Calculated properties

Crystal  Symmetry  Functional  Remark  net magnetic moment μ [μB per atom]
Cs₂LiAlAs₂  Ibam  r2SCAN+rVV10  -  0.00
Ca₄Fe₆Ni₅  P6̄2m  r²SCAN  -  1.28
CsTaSb2  I4/mcm  r2SCAN+rVV10  -  0.00
MgGaI3  Pnma  r²SCAN  -  0.00
Cd₅Zn(OH)S₅Cl  P2₁/m  HSE06+D3  -  0.00
SrBr2  Pa-3  r2SCAN+rVV10  -  0.00
Al₃BN₄  Cm  r²SCAN  -  0.00
Rh₃PdBe₃  I4mm  r²SCAN  -  0.00
SbB₄As₃O₁₆  P4̄  r²SCAN  -  0.00
Sc₂Hf₂N₃  R3̄m  r²SCAN  -  0.00
Sm₂BiSbO₇  C222₁  r²SCAN  4f moments left out  0.00
La3ScZrN5  P2/m  r²SCAN  -  0.00